With HSE06, we obtain for Ga substituting for In (next to 8 In and 4 Sn) in In3Sn4 [I4/mmm] (1 in 15) a density of states within about 0.4 eV of the Fermi level of 0.449 states/eV per atom.
Calculations on an aluminum substitutional on tin (Al(Sn)) in hexagonal Pt2SnSi2 [P63/mmc] (substituted fraction x = 1/8) with HSE06 yield a density of states within about 0.4 eV of the Fermi level of 0.246 states/eV per atom.
Calculations on hexagonal Ni3AuIn2 [P-6m2] with r²SCAN+rVV10 yield a density of states within about 0.4 eV of the Fermi level of 0.662 states/eV per atom.
With GGA-PBEsol, we obtain for a tin substitutional on titanium (Sn(Ti)) (site 1 of 4) in rhombohedral Ti4VC2N3 [R3m] (substituted fraction x = 1/16) a density of states within about 0.4 eV of the Fermi level of 0.389 states/eV per atom.